DFT results

1. CaLa2ThN4 (I4/mmm), (100) surface, 7.7 Å film: DFT-HSE06 γ_surf 0.74 J/m²
2. GdFeO3-type BiRhO3 (001) surface, slab thickness = 5.3 Å: MACE-MPA-0 (machine-learned potential) γ_surf 0.72 J/m²
3. LiBa2RuO6 (110) surface (Fm-3m, #225), slab thickness = 11.3 Å: optB88-vdW (remark: doubtful: it includes the strain energy of another functional's geometry) γ_surf 0.98 J/m²
4. ScHfAg (Pnma), (001) surface, 12.0 Å film: DFT-r2SCAN γ_surf 2.18 J/m²
5. CaZnAs (C2/m), (010) surface, 8.4 Å film: PET-OMAD-S (machine-learned potential) γ_surf 0.65 J/m²
6. Ba4Zn2In (R-3m), (0001) surface, 9.3 Å film: r2SCAN+SOC (remark: doubtful: it includes the strain energy of another functional's geometry) γ_surf 0.28 J/m²
7. SnZnGe2O6 (010) surface (C2/c, #15), slab thickness = 10.2 Å: vdW-DF-C09 (remark: doubtful: it includes the strain energy of another functional's geometry) γ_surf 0.40 J/m²
8. YHg3 (0001) surface (P63/mmc, #194), slab thickness = 9.7 Å: DFT-r2SCAN γ_surf 0.78 J/m²